crystal  symmetry  experimental value  theory  result
Ca3Mg2Fe(CO3)6  P-1  -  r²SCAN+U  bulk modulus B0 99 GPa
LiPaUO6  Pbcn  -  HSE06  calculated bandgap energy 3.64 eV
β-Si3N4  -  shear modulus 120 GPa (β, ceramic, sintered with 2 wt% Al2O3 and 6 wt% Y2O3, over 99.5% dense), Young's modulus 300 GPa (β, ceramic)  r2SCAN  rigidity modulus 131.3 GPa; Young modulus 336 GPa
YRuSiO6  P-31c  -  r2SCAN  magnetic moment per atom 0.00 μB/atom
Au3BO4  C2  -  r2SCAN  calculated density 9.82 g/cm³; cohesion energy 4.25 eV atom⁻¹
Ba2V2Se5  P-1  -  r2SCAN  cell volume per atom 27.6 Å³ per atom
NiCo2SnO6  Pc  -  r²SCAN+U+rVV10  maximum local magnetic moment 1.64 Bohr magnetons; saturation magnetisation μ_0M_s 0.00 T; magnetic energy difference ΔE = E_other − EFM (lowest-energy other order) -19 meV per magnetic atom
SnS3  P1  -  r²SCAN+rVV10  formation energy per atom -0.38 eV atom⁻¹